zb-GaN:Zn,Mo with Zn on 12.5% and Mo on 4.17% of cation sites, no applied stress, one SQS realization with cell contents Ga40Zn6Mo2N48 / r2SCAN meta-GGA (remark: not checked against measurements) / a-axis length 4.527 Å
h-BN-like GaN with 6.25% B substitution on the cation sublattice, layers constrained to be planar, no applied stress, one SQS realization with cell contents Ga45B3N48 / DFT (PBEsol) (remark: not checked against measurements) / a-axis length 3.235 Å / c-axis length 4.908 Å
(Mg, Si)-codoped w-GaN with Mg on 16.7% and Si on 16.7% of cation sites, no applied stress, one SQS realization with cell contents Ga32Mg8Si8N48 / HSE06 hybrid DFT (remark: not checked against measurements) / a-axis length 3.171 Å / c-axis length 5.127 Å
TaAl3 (I4/mmm), D0_22 structure / DFT (PBEsol) / unit cell dimension a 3.830 Å / unit cell dimension c 8.503 Å
h-BN-like AlN with 25% B substitution on the cation sublattice, layers constrained to be planar, no applied stress, one SQS realization with cell contents Al36B12N48 / DFT-LDA (remark: not checked against measurements) / a-axis length 3.050 Å / c-axis length 4.490 Å
wurtzite-type AlN with indium substituted on 50% of the cation sites, no applied stress, one SQS realization with cell contents Al24In24N48 / r2SCAN+rVV10 (remark: not checked against measurements) / a-axis length 3.315 Å / c-axis length 5.339 Å
In-doped rocksalt Ga0.75Sc0.25N with 4.17% of the cation sites substituted, no applied stress, one SQS realization with cell contents Ga34Sc12In2N48 / r2SCAN+rVV10 (remark: not checked against measurements) / a-axis length 4.310 Å
(In, H) co-doped anatase TiO2 (2 In_Ti + 2 H_i in 8 f.u.), minimum-energy configuration among those examined, symmetry P1, at zero applied stress, ideal anatase axes ordered a ≤ b / DFT (PBEsol) (remark: not checked against measurements) / unit-cell dimension a 3.775 Å / unit-cell edge length b 3.783 Å / cell length c 10.265 Å / formula-unit volume 36.64 Å3 / largest departure of a unit-cell angle from 90° 1.3 degrees
3C-SiC (F-43m) / HSE06 (as a correction to r2SCAN forces) / unit cell dimension a 4.344 Å [measured: a = 4.36 Å (3C, 300 K)]
perovskite SrTiO3 with 1 Y for Ti and 1 interstitial H in 8 formula units, lowest arrangement found, stress-free, space group P1, pseudocubic axes a ≤ b ≤ c / DFT (PBEsol) (remark: not checked against measurements) / unit-cell dimension a 3.890 Å / unit-cell edge length b 3.927 Å / cell length c 4.048 Å / formula-unit volume 61.84 Å3 / mean interoctahedral B–X–B bond angle 163.5 degrees / largest departure of a unit-cell angle from 90° 0.2 degrees
calcium-doped HfO2 in the polar Pca2_1 phase, Ca on 3.12% of cation sites with compensating V_O on 1.56% of O sites, (111) film, ε_xx = ε_yy = -2%, single SQS cell (Hf31CaO63) / DFT (PBEsol) (remark: not checked against measurements) / a-axis length 5.187 Å / cell parameter b 4.989 Å / c-axis length 5.031 Å
(Li, Zr)-codoped w-GaN with Li on 12.5% and Zr on 25% of cation sites, no applied stress, one SQS realization with cell contents Ga30Zr12Li6N48 / DFT (PBEsol) (remark: not checked against measurements) / a-axis length 3.332 Å / c-axis length 5.105 Å
gadolinium-doped Hf0.5Zr0.5O2 in the polar Pca2_1 phase, Gd on 18.8% of cation sites with compensating V_O on 4.69% of O sites, no applied stress, one SQS realization with cell contents Hf13Zr13Gd6O61 / r2SCAN meta-GGA (remark: not checked against measurements; the polar phase is strongly distorted; a more distorted form of the stress-free polar phase is lower) / a-axis length 5.272 Å / cell parameter b 5.152 Å / c-axis length 5.165 Å
iron-doped ZrO2 in the polar Pca2_1 phase, Fe on 6.25% of cation sites with compensating V_O on 1.56% of O sites, no applied stress, one SQS realization with cell contents Zr30Fe2O63 / DFT (PBEsol) (remark: not checked against measurements) / a-axis length 5.245 Å / cell parameter b 5.038 Å / c-axis length 5.070 Å
polar orthorhombic (Pca21) HfO2 with Ti on 6.25% of the cation sites, (001) film, ε_xx = ε_yy = 0%, single SQS cell (Hf30Ti2O64) / r2SCAN+rVV10 (remark: not checked against measurements) / a-axis length 5.222 Å / cell parameter b 4.999 Å / c-axis length 5.030 Å
oxygen-deficient Mg-doped rutile TiO2 (1 Ti-site Mg and 1 O vacancy in 8 f.u.), most energetically favorable configuration examined, (110) film with -2% biaxial misfit strain, symmetry Cm, ideal rutile parent-cell axes a ≤ b / DFT (PBEsol) (remark: not checked against measurements; for one orientation of the dopants) / unit-cell dimension a 4.600 Å / unit-cell edge length b 4.600 Å / cell length c 2.914 Å / formula-unit volume 30.77 Å3 / largest departure of a unit-cell angle from 90° 3.6 degrees